First-principles data

GGA-PBEsol run on W substituting for Ir at the Σ3 (112)[1-10] symmetric tilt grain boundary in IrAl with the CsCl structure, one impurity atom per 0.88 nm² (remark: not checked against measurements) finished: ΔE_seg for the lowest-energy segregation site, bulk IrAl substitutional reference (negative = attractive) = -0.14 eV